First-principles data

melilite-type MgBa2Ge2O7 (at 600 K) was studied in r2SCAN, where its frequency below which heat is carried in 100 nm grains (50%) equals 48 cm-1 and its frequency below which heat is carried in 100 nm grains (90%) equals 364 cm-1.

Electron transport in V2Ta2SrO11 [#8] was studied in r2SCAN+SOC, where its Seebeck coefficient at 300 K (doping 1e+18 per cm³) equals -516 μV/K, its Seebeck coefficient at 300 K (doping 1e+19 per cm³) equals -320 μV/K, its Seebeck coefficient at 300 K (doping 1e+20 per cm³) equals -143 μV/K and its Seebeck coefficient at 300 K (doping 1e+21 per cm³) equals -50 μV/K.

RuSbO4 [#14] (at 600 K) was studied in r2SCAN, where its frequency below which heat is carried in 100 nm grains (50%) equals 119 cm-1 and its frequency below which heat is carried in 100 nm grains (90%) equals 273 cm-1.

P-type transport in silicon dicarbodiimide (Si(CN2)2) [#224] was studied in r2SCAN+SOC, where its Seebeck coefficient at 900 K (doping 1e+18 per cm³) equals 804 μV/K, its Seebeck coefficient at 900 K (doping 1e+19 per cm³) equals 606 μV/K, its Seebeck coefficient at 900 K (doping 1e+20 per cm³) equals 407 μV/K and its Seebeck coefficient at 900 K (doping 1e+21 per cm³) equals 208 μV/K.